Calculated properties

| formula | space group | system | functional | result |
|---|---|---|---|---|
| rock-salt magnesium selenide | #225 | (111) plane strained biaxially by +2.4%, remaining dimensions unchanged | PBEsol | mean nearest-neighbour distance 2.768 Å; distance from selenium to the closest atom in its first coordination shell 2.768 Å; longest Se bond length in the first coordination shell 2.768 Å |
| PbHfSr₂O₆ | #87 | lattice parameters set to Sr₂HfSnO₆ values | PBE | mean nearest-neighbour distance 2.158 Å; avg. NN distance at the Pb site (6 neighbors) 2.144 Å |
| ordered Cd₀.₂₅Hg₀.₇₅Br₂ | #111 | (001) plane strained biaxially by +2%, remaining dimensions unchanged | PBE+D3(BJ) | mean nearest-neighbour distance 2.664 Å; distance from bromine to the closest atom in its first coordination shell 2.644 Å; longest Br bond length in the first coordination shell 2.680 Å |
| molybdenum(IV) sulfide (MoS₂) | - | ultrathin sheet, uniaxial strain of +0.5% in the sheet plane, transverse to the shortest primitive vector | PBE | mean nearest-neighbour distance 2.412 Å; vertical distance between the top and bottom atoms 3.121 Å; distance from sulfur to the closest atom in its first coordination shell 2.412 Å; longest S bond length in the first coordination shell 2.417 Å; in-plane strain perpendicular to the loading direction -0.116 % |